Computed values

At the HSE06 hybrid DFT level, LuMg2TaO6 (No. 146) shows a calculated bandgap energy of 6.26 eV. According to r²SCAN+U, Ni3Co3O8 (Pmm2) has a calculated bandgap energy of 0.00 eV.